DFT results

In<sub>2</sub>CoSn (space group #194) / r2SCAN / density of electronic states g(E) within roughly 0.2 eV on either side of the Fermi level: 0.446 states/eV per atom / spin polarization near E<sub>F</sub>: 4.43 % / max. atomic spin moment m<sub>s</sub>: 1.327 μ_B